Computed values

unsupported 4-cation-layer (011) slab cleaved from ferroelectric o-ZrO₂ (Pca21), polarized along c, with F⁻ adsorbates on the positive surface and fluorine substituted for oxygen on the negative, each at a coverage of 1 per 38 Å² / one-shot HSE06 on r²SCAN+rVV10 orbitals and geometries (remark: not checked against measurements) / surface energy γ (mean of both faces, relative to the crystal and free HF and H2O at 0 K) 0.73 J m-2 / energy with respect to the bulk monoclinic (P21/c) phase and isolated HF and H₂O molecules at 0 K 491.0 meV per cation / relative energy of the parent bulk polymorph, referenced to bulk monoclinic P21/c 62.4 meV per cation
a free-standing (-111) film of 5 cation layers cut from monoclinic (P21/c) HfO2, with 6 H2O taken up on each face per 44 Å² cell / PBEsol on r²SCAN+rVV10 geometries (remark: the same calculation in r2SCAN+rVV10 missed its lab check) / surface energy γ (mean of both faces, relative to the crystal and free H2O at 0 K) -1.08 J m-2 / adsorption energy per H₂O relative to the bare film (negative if favorable) -1.023 eV
unsupported 6-cation-layer (101) slab cleaved from ferroelectric o-Hf₀.₅Zr₀.₅O₂ (Pca21), polar axis: c, ordering: alternate Hf/Zr planes, positive face: F⁻ added, negative face: O → F, count on each face: 1 per 37 Å² cell / HSE06 on r²SCAN+rVV10 geometries (remark: not checked against measurements) / surface energy γ (mean of both faces, relative to the crystal and free HF and H2O at 0 K) 0.93 J m-2 / energy with respect to the bulk monoclinic (P21/c) phase and isolated HF and H₂O molecules at 0 K 421.6 meV per cation / relative energy of the parent bulk polymorph, referenced to bulk monoclinic P21/c 66.5 meV per cation / energy change relative to the clean slab per surface charge pair added, with HF uptake and H₂O release (negative if favourable) -3.559 eV / E_vac at the face with positive polarisation charge referenced to E_vac at the face with negative polarisation charge -0.29 eV / IE shift vs. bare film (from bulk Ev, avg. of both faces) 0.44 eV